First-principles data

DFT-r2SCAN predicts that mode I cleavage on (011) in Cu3Sn (Pmmn) (β-Cu3Ti-type (D0a, oP8), b shortest and a longest, cut between layers 0.61 Å apart, Cu on top of both surfaces) (remark: not checked against measurements) has a Griffith work of fracture after relaxation in a 1×1 in-plane cell (both fracture surfaces together) of 2.33 J/m², a sum of the unrelaxed surface energies of the two cleavage faces (γ1 + γ2) of 2.76 J/m², a σ_max of the rigid traction–separation curve of 16.5 GPa, a crack opening at the maximum of the traction–separation curve of 0.6 Å and an unrelaxed cleavage energy per broken bond of 0.30 eV.

PBEsol ΔSCF on r2SCAN+rVV10 geometries predicts that an N atom (bonded to 2 C and Hf, and to Ru of the surface; one of 3 alike) of intact adsorbed Hf(NEt2)4 on adsorbate-free Ru(0001) (0.63 nm⁻² coverage) (remark: not checked against measurements) has a core-level N 1s binding-energy shift (relative to N bonded to 2 C and Hf in gaseous Hf(NEt2)4, after adding the adsorbate-free surface's work function) of 1.11 eV.

DFT-r2SCAN gives the recoil ejection of AlCl from the surface of initially clean Al(111) surface with Cl at a coverage of 4.8 × 10¹⁴ cm⁻² (kick along the outward normal to the group fragment of 1 Al and 1 Cl as a whole with ligands that it shared with its neighbours, which has 9 Al-Al and 1 Cl-Al bonds to the surface and whose Al lies 5.60 Å below the highest atom, 0.83 nm² cell at 0 K) a ⟨d(Al-Al)⟩ to the surface before the kick of 2.88 Å, a bond length d_Cl–Al to the substrate before the impulse of 2.17 Å, an Al-Cl interatomic distance within the group, before the kick of 2.75 Å, a pre-recoil total Bader charge of the fragment of -0.55 e, a Bader charge on the kicked Al atom before the kick of 0.29 e and a mean partial charge from Bader analysis on the aluminum attached to it before momentum transfer of 0.29 e.

r2SCAN+rVV10 gives the etch step (*O)2SiF2 + F(g) → (*O)SiF3 + *O• (F• breaking the Si-O back bond, from the Si side; once the site has reacted with 1 HF) on α-cristobalite SiO2(101) with 4.9 F per nm² (1.63 nm² cell) (remark: a structure isn't fully relaxed) a ZPE(TS) − ZPE(separated reactants) of 0.01 eV.

DFT-HSE06 gives a Si dangling bond (backed by two Si and one Ge) with added OH near the interface of HfO2/SiO2 on Si0.5Ge0.5(001) strained to Si (0.6 Å into the Si0.5Ge0.5 from interface 1, the upper (001) face of Si0.5Ge0.5 against SiO2) (remark: one site in one model; the site was built around H, so may be tight; a lower structure may be missing; its depth differs with its charge; not checked against measurements) a passivation reaction energy (negative if exothermic) exchanging atoms with O2 molecules and H2 molecules at a Fermi level at mid-gap of Si0.5Ge0.5 of -4.20 eV and a defect passivation reaction energy from H2O evolving 1/2 H2, exothermic negative, EF at midgap of Si0.5Ge0.5 of -1.59 eV.

PBEsol (partly with r2SCAN force constants) + T-matrix predicts that an Al_In center in c-indium oxide (In position of site symmetry S6, defect charge +2) (remark: not checked against measurements; the defect's scattering is probably a little low; a charged defect's resonance can depend on the cell's size; rough, as an atom is too loosely held to be harmonic) has a minimum resonant phonon-scattering frequency, sharp or broad, from the phase shifts δ(ω) of 2.0 THz.

rev-vdW-DF2 predicts that the reaction Si3H8* → SiH3SiH2* + SiH3* on Si-terminated IrSi(011) (axes b < a < c) precovered with 8.9 Cl per nm² (lateral cell area: 1.57 nm²) (remark: this method missed its lab check on clean surfaces' barriers; only an estimate, as no saddle converged) has a barrier height from the adsorbed reactant to the transition state of 2.72 eV, an activation barrier for the back reaction starting from separately adsorbed products of 4.91 eV and a transition-state energy relative to the gas-phase reactant of 2.32 eV.

DFT-r2SCAN predicts that wurtzite Zn0.67Mg0.33O with S on 4.17% of the anion sites (stress-free, one quasi-random Zn32Mg16O46S2 cell, lowest unconstrained path found for polarization reversal in 48 formula units) (remark: not checked against measurements) has a polarisation switching barrier of 55.8 meV per formula unit.

r2SCAN+rVV10 predicts that the ligand transfer F* + CCl4 → Cl* + CFCl3, which hands Cl to a top Hf atom (originally bonded to 6 F) on (100) HfF4 (A = 1.52 nm² per surface cell) has a zero-point correction to the activation barrier from the adsorbed state of -0.01 eV, a ZPE(TS) − ZPE(separated reactants) of 0.02 eV, a change in zero-point energy on adsorption, before reaction of 0.03 eV and a ΔZPE of reaction (separated reactants → separated products) of 0.02 eV.

Measurements on AlN (P63mc) find a defect level above the valence band of 2.6 eV (for Mn, deep acceptor, photoionization absorption bands). HISS predicts that Mn on Al's site in wurtzite AlN (P63mc) (net spin 4 μB at charge 0 and 5 μB at charge -1) (remark: this method missed its lab check) has an acceptor ionization energy (0/1−) of 2.49 eV and a (0/1−) defect level below the bottom of the conduction band of 4.13 eV.

LAK on r2SCAN geometries predicts that an H on metal at interstitial H (charge -1) in amorphous In-Ga-Zn oxide (In:Ga:Zn = 5:1:3) (remark: such values missed their lab check, which had only other elements; a learned potential made the glass; some sites include a lasting rearrangement of the glass; most sites probably have a lower form) has an average absolute value of C_Q(²H) across 24 sites of 0.054 MHz, an unsigned quadrupolar coupling C_Q of the ²H nucleus, lowest value among 24 sites of 0.023 MHz, a max. absolute ²H QCC (C_Q, 24 sites) of 0.098 MHz, a 1σ width of the distribution of ²H quadrupolar coupling (C_Q) magnitudes over 24 sites of 0.021 MHz, a mean absolute value of C_Q(H-2) over the 8 sites bonded to 2 In of 0.054 MHz and a magnitude of the ²H quadrupole coupling constant C_Q (e²qQ/h), mean of 8 sites bonded to 1 In and 1 Zn of 0.057 MHz.

r2SCAN on HSE06 geometries gives the (S_C–N_i) defect complex in 4H-silicon carbide (4H polytype, charge 0, spin 1/2, on the hexagonal site of C, about C1 symmetry, nucleus: N with 1 S at 1.59 Å and 2 Si at 1.71 to 1.73 Å, part of the defect, 3.07 Å from the atom with the most spin) (remark: this charge is never the stable one; the sign means little, as η is near 1) a ¹⁴N nuclear quadrupole coupling constant of 3.42 MHz.

DFT-HSE06 predicts that a V_Hf center in ordered Hf0.5Zr0.5O2 (Pc) (net magnetization 0 μB (q = -2), 1 μB (q = -3), metastable geometry for q = -3) (remark: a lower electronic state was found; one charge is never the lowest (negative U); from an extrapolated curve; such values missed their lab check) has a Franck–Condon relaxation energy in charge state -3 after a vertical transition from charge state -2 of 4.43 eV.

DFT-r2SCAN gives F-43m BP with [S_P] = 2.7×10²¹ cm⁻³ (6.25% of P sites) (periodic doping, neutral charge state, lattice vectors held at pristine r2SCAN values, -43m symmetry at the dopant) (remark: not checked against measurements) a mean bond distance between the sulfur atom and its first neighbours of 1.995 Å, a displacement of the S atom from its ideal lattice site of 0.00 Å and an average first-nearest-neighbor (1NN) distance at the host site prior to substitution of 1.964 Å.

r2SCAN ΔSCF gives a Ga atom (neighbours O at 1.85, 1.86, 1.89 and 1.93 Å; nearest metal Ga at 2.87 Å; 2.38 Å from the defect) at interstitial H (charge +1; as a hydroxyl; nearest metals Ga at 2.4 Å, Ga at 2.6 Å, In at 2.6 Å, Zn at 2.8 Å and In at 3.3 Å) in amorphous phase of In-Ga-Zn-O with 1:4:1 cation stoichiometry (remark: not checked against measurements; a learned potential made the glass; includes a lasting rearrangement of the glass; without the cell's charged background, about 0.2 eV higher per unit of positive charge) a ΔEB(Ga 2p) with respect to the pristine-film Ga average of 0.37 eV.

r2SCAN with a full core hole predicts that a hydroxyl's O at interstitial H (charge +1) in amorphous phase of In-Ga-Zn-O with 4:2:3 cation stoichiometry (remark: such values missed their lab check; a learned potential made the glass; some sites aren't minima in HSE06; some sites include a lasting rearrangement of the glass) has a site-averaged O K-edge XANES centroid (24 sites, range 528–548 eV, broadening 1 eV, aligned to the experimental ZnO peak) of 539.35 eV, a spectral centre of mass of the O K-edge absorption (528 to 548 eV, 1 eV smearing, calibrated using the measured peak of ZnO, minimum among 24 sites) of 538.97 eV, an O K-edge absorption centroid (528–548 eV, 1 eV broadening, calibrated to the measured ZnO peak, maximum over 24 sites) of 539.71 eV, an O K-edge centroid scatter (1σ, 24 sites) of 0.20 eV and a normalized first moment of the O K-edge XAS (528 to 548 eV, 1 eV broadening, aligned to the measured ZnO peak), averaged across the 6 sites with bonds to 2 In and 1 Zn of 539.47 eV.